According to LAK on r2SCAN geometries, an O atom (bonded to 2 In, 1 Ga and 1 Zn at 1.91 to 2.20 Å) in non-crystalline InGaZnO4 formed by cooling at 3 kelvin per picosecond (defect-free, quenched sample 4) (remark: such values missed their lab check; a learned potential made the glass) has a ¹⁷O NMR quadrupolar coupling parameter C_Q of 1.12 MHz.